## HCO adsorbed on the Ru(0001) surface with 1.9 preadsorbed EtCp ligands per nm², 1.59 nm² surface supercell
optB88-vdW//rev-vdW-DF2 results
remark: the same calculation in rev-vdW-DF2 missed its lab check on clean surfaces; an adsorbed state may be short-lived
formation energy (gas-phase references: CH4, H2O, H2): 1.17 eV

## rock-salt MgO, pair made of an O monovacancy and a Mg monovacancy, global-minimum configuration found for each charge state
HSE06 hybrid DFT results
remark: not checked against measurements
relaxation volume of the defect with charge -1, electron chemical potential at the VBM: 3.5 Å3
relaxation volume (charge state -1, electron reservoir at the CBM): -6.9 Å3

## oxygen vacancy in amorphous mixed In–Zn oxide, metal ratio In:Zn = 1:1, sample #7, 162 atoms
r2SCAN meta-GGA results
remark: a learned potential made the glass; not checked against measurements; corrected for the glass's own relaxation
long-range diffusion barrier relative to the most stable site, q = +2: 1.30 eV

## cubic RuAl (Pm-3m), unsupported nanowire of diameter 0.81 nm with its axis along [111], made, wire stoichiometry Al10Ru10, 20 atoms in the 1D unit cell
RPBE on rescaled r2SCAN geometries results
remark: functionals differ widely on its moments
N(EF): 0.910 states/(eV atom)

## zinc-blende AlP (F-43m), Mo in an interstitial position, μi = μi(pure element) for every species
rev-vdW-DF2 with HSE06 band edges results
remark: a lower state may be missing; not checked against measurements
ΔHf (EF = E_VBM + Eg/2): 2.86 eV
preferred defect charge q with the electron chemical potential at mid-gap: 0.00 e

## wurtzite-type Al0.83Sc0.17N with gadolinium substituted on 8.33% of the cation sites, zero stress, single Al36Sc8Gd4N48 SQS, lowest-energy unconstrained switching path found, 48 f.u. reversed
r2SCAN+rVV10 results
remark: 4f levels left out
transition-state volume per cation: 23.37 Å3
transition-state c/a ratio: 1.553
calculated electronic band gap (at the transition state): 3.14 eV

## gas-phase reaction Zr(NMe2)3(NiPr2) → Zr(NMe2)3 + NiPr2
r2SCAN-D4//PBE0-D3(BJ) results
remark: not checked against measurements
bond-breaking enthalpy at 298 K: 340.7 kJ mol⁻¹

## α-quartz SiO2, substitutional C impurity at the O site, charge 0, spin 1, about C1 symmetry, nucleus: Si with 3 O at 1.61 to 1.62 Å and 1 C at 1.79 Å, 1.79 Å from the atom with the most spin, the lower in isotropic coupling's size of 2 such
HSE06 hybrid DFT results
remark: the isotropic part lacks core polarization
weakest principal silicon-29 hyperfine coupling: 25.2 MHz
²⁹Si hyperfine parameter A2 (principal values ordered by magnitude): 27.2 MHz
²⁹Si HF tensor principal value Aii (largest in magnitude): 31.4 MHz

## polar orthorhombic Hf0.5Zr0.5O2 (space group 29) with cation-site Be at 9.38% and compensating O vacancies on 4.69% of the O sublattice, unstressed, one Zr15Hf14Be3O61 special quasi-random structure, single-domain, long axis labelled 1, positive 3 along the polarization relative to the fluorite parent phase
DFT (PBEsol) results
remark: not checked against measurements
33 component of the piezoelectric stress tensor e: -0.66 C m⁻²
31 component of the piezoelectric stress tensor e: -0.91 C m⁻²
32 component of the piezoelectric stress tensor e: -0.88 C m⁻²
15 component of the piezoelectric stress tensor e: -0.05 C m⁻²
24 component of the piezoelectric stress tensor e: 0.46 C m⁻²

## decomposition of surface-bound SiHN(CH3)2 to surface-bound N(CH3)2 and SiH on silicon-terminated NbSi2(10-12)
r2SCAN+rVV10//rev-vdW-DF2 results
remark: not checked against measurements
energy of reaction with all species adsorbed separately: -0.48 eV

## a-InGaZnO (In:Ga:Zn = 2:1:3), O atom (bonded to 2 In and 2 Zn; to 3 In and 1 Zn without the defect; 3.75 Å from the defect) at interstitial H (charge +1; as a hydroxyl; nearest metals In at 2.3 Å, Zn at 2.5 Å, In at 2.6 Å, Zn at 3.0 Å and In at 3.1 Å)
r2SCAN meta-GGA results
remark: not checked against measurements; a learned potential made the glass; without the cell's charged background, about 0.2 eV higher per unit of positive charge; with the core hole its sign may differ
initial-state O 1s core-level shift (CLS) from the mean O binding energy in the defect-free film: 0.15 eV
initial-state O 1s core-level binding energy shift relative to the same atom in the defect-free structure: 0.35 eV

## H2S on GaN(0001) terminated by a 3:1 mix of NH2 and NH3 on the top Ga atoms, adsorbed without dissociation, 0.95/nm²
r2SCAN+rVV10 results
remark: the slab has an unscreened polarization field
Bader charge on the adsorbate (net, positive for electron loss): -0.03 e
change in vacuum level on adsorption: 0.45 eV

## cubic ZrN (Fm-3m), unsupported 0.65-nm-thick nanosheet with (110) faces, made, [1-10] transport, 4 ML slab, 300 K
PBEsol on rescaled r2SCAN geometries results
remark: not checked against measurements; functionals differ widely on its moments
ballistic conductance per unit width for a Fermi level shift of -0.2 eV: 6.54 G₀/nm
ballistic conductance per unit width for a Fermi level shift of -0.1 eV: 6.43 G₀/nm
ballistic conductance per unit width for a Fermi level shift of +0.1 eV: 7.28 G₀/nm
ballistic conductance per unit width for a Fermi level shift of +0.2 eV: 9.40 G₀/nm

## amorphous In-Ga-Zn oxide (In:Ga:Zn = 1:2:1), O atom (bonded to 1 Ga and 3 Zn at 1.86 to 2.17 Å), defect-free, quenched sample 3
r2SCAN meta-GGA results
remark: such values missed their lab check; a learned potential made the glass
¹⁷O quadrupole coupling C_Q (eQV_zz/h): 1.75 MHz
electric-field-gradient (EFG) asymmetry η: 0.87

## cubic Al (Fm-3m), Ru_Al-H_i pair, 108-site cell, d_pair = 1.68 Å, 4 host neighbors in common, CN(H–Al) = 5
PBEsol on rescaled r2SCAN geometries results
remark: not checked against measurements; takes r2SCAN's k-mesh correction, which is too large for this functional
binding energy of the complex (positive if association is favoured): 0.011 eV

## the gas-phase reaction MoOF4 + Si(O)(OSiH3)2 → MoO(OSiF(OSiH3)2)F3, second reactant: a molecular model of a silanone, which is an Si=O; surface modeled: silica
ωB97X-D3(BJ) results
remark: the new group bends back onto the metal, which a surface may not allow
ΔS_rxn at 298 K and 1 bar: -191.2 J/(mol K)
zero-point energy correction to the reaction enthalpy: 9.7 kJ mol⁻¹

## zinc-blende GaAs (F-43m), pair made of a substitutional O impurity at the As site and a substitutional B impurity at the Ga site, charge +1, atom: O with 1 B at 1.32 Å and 1 Ga at 1.99 Å, part of the defect
r2SCAN meta-GGA results
ground-state Bader charge of O: -1.49 e

## α-AlF3 (R-3c), substitutional O impurity at the F site
DD-RSH-CAM results
remark: this method missed its lab check on levels
PL FWHM (300 K, hole capture, initial charge -1): 1.02 eV

## BAs (F-43m), coherent twin boundary on (111), a rotation twin, under 2% tensile biaxial strain in the plane
LDA on r2SCAN geometries results
remark: not checked against measurements
planar fault energy: 23.4 mJ/m²

## Si(100)-(2×1):Cl with Cl–Si–Si–Cl dimers, surface Si atom (bonded to Cl and 2 Si, and to O of the adsorbate; 1.9 Å below the adsorbate-free surface's top heavy atom) beside reacted benzaldehyde (inserted into a surface Si-Si bond), coverage = 0.85/nm2
r2SCAN+rVV10 results
remark: other products may be lower
Si–Cl bond length: 2.04 Å
Si-Si bond length (min): 2.34 Å
maximum Si–Si bond length: 2.36 Å
Si–O bond length to the adsorbate: 1.64 Å

## (111)Ge/GeO2 structure, Ge atom (bonded to 4 O at 1.73 to 1.75 Å; 3.7 Å into the amorphous GeO2 from the interface) in a stack
PBEsol ΔSCF on HSE06 geometries results
remark: atoms' shifts narrowly missed their lab check; one small model of the interface; includes this model's interface dipole
germanium 2p binding energy minus its average over the interior of the Ge layer: 1.95 eV
Ge 2p binding energy shift without final-state screening, measured from the average line inside the germanium: 0.11 eV
final-state contribution to the Ge 2p core-level shift relative to the mean line inside the germanium: 1.84 eV

## sapphire (Al2O3), substitutional C impurity at the O site, charge -2, C1 symmetry, local vibrational mode: the 2nd highest of 2
RPBE at r2SCAN's lattice results
remark: its lab check passed, but had no case like this; may lie within the host's longitudinal optical band
harmonic frequency ω: 904 cm⁻¹

## post-reaction complex of the gas-phase protolysis NbF5 + HI → NbF4I + HF, spin multiplicity 1
ωB97X-D3(BJ) results
scissile Nb–F bond distance: 2.38 Å
Mayer bond order for the niobium–fluorine bond that undergoes cleavage in the reaction: 0.24
scissile H–I bond distance: 2.59 Å
Mayer bond order for the hydrogen–iodine bond that undergoes cleavage in the reaction: 0.07
Nb–I separation for the bond created by the reaction: 2.72 Å
Mayer bond order (MBO) of the Nb–I bond created during the reaction: 1.02

## zinc-blende ZnSe (F-43m), interstitial As
HSE06 hybrid DFT results
remark: a lower state may be missing; the guest may have taken a host atom's site; a further charge may be stable; this method missed its lab check
most positive thermodynamically stable charge state: 3 e

## prereaction complex for gas-phase formation of Ir(NH2NH)F5 and HF from IrF6 and N2H4 by protonolysis, spin quartet
ωB97M-V//ωB97X-D3(BJ) results
remark: not checked against measurements; strong spin-orbit coupling is left out
H_rel (298 K, separated reactants as zero): -226.4 kJ mol⁻¹

## the third intermediate in the aqueous cleavage of the Si-N bond of Si(NH2)F2-NHSiH3 (a cluster model of silicon nitride) by HF with H3O⁺, 3 further explicit waters, etchant at 1 mol/L, its parts already together, associative path; at this point: adduct
ωB97M-V/SMD//B3LYP-D4 results
Si–N(leaving group) Wiberg bond index: 0.48
IAO charge on the central Si atom: 1.96 e
net atomic charge of the leaving N from IAO population analysis: -0.93 e
Si–O Wiberg index for the newly created bond: 0.77

## bare CoSi2(111) slab whose topmost trilayer is Si–Co–Si, C atom (in C3H5O; bonded to O and C, and to Co of the surface) of reacted EtCOOH (split into C3H5O (on Co and Si) and OH (on Si)), coverage = 0.91/nm2
RPBE ΔSCF on r2SCAN+rVV10 geometries results
remark: not checked against measurements; other products may be lower
ΔEB(C 1s) relative to C bonded to 2 O and C in C2H5COOH(g), after adding the adsorbate-free surface's work function Φ: -4.63 eV

## adsorbate-free W (110) facet, surface W atom (bonded to H and 10 W, and to C of the adsorbate; level with the adsorbate-free surface's top heavy atom) beside intact adsorbed pyridine, coverage = 0.88/nm2
r2SCAN on r2SCAN+rVV10 geometries results
ground-state Bader charge of W: 0.12 e
final-state Bader charge of W, including the core-hole charge: -0.47 e

## a Si vacancy near the interface of HfO2 on Si(001), 3.1 Å into the Si from interface 1, the upper (001) face of Si against HfO2, at a site bonded to 4 Si
HSE06 hybrid DFT results
remark: one site in one model; includes a wider rearrangement of the stack; this method missed its lab check; includes rebonding
configuration-coordinate difference ΔQ between the 0 and -2 charge states: 17.1 amu^½ Å

## monoclinic HfO2(001) after amination, with 3.8 bridging NH2 and 3.8 bridging OH per nm², etch step *Hf + *OH + HF(g) + HF(g) → *Hf-F + HF(g) + H2O(g) (HF turning OH into H2O, with a second HF as the proton's relay), surface unit cell of 1.06 nm²
rev-vdW-DF2//r2SCAN+rVV10 results
remark: not checked against measurements; no saddle was found; other bonds change too; the surface is metastable, as it has a lower form
overall activation barrier including product desorption (maximum energy increase from any state to a subsequent one): 1.68 eV

## gas-phase dissociation AlMe2(iBu)⁻ → AlMe(iBu) + CH3⁻
ωB97M-V//ωB97X-D3(BJ) results
remark: not checked against measurements; the ion is at best metastable
E_diss at 0 K: 3.45 eV

## gaseous VI2, name: vanadium diiodide
ωB97M-V//ωB97X-D3(BJ) results
remark: not checked against measurements
AIE: 8.77 eV
electron affinity (adiabatic): 2.10 eV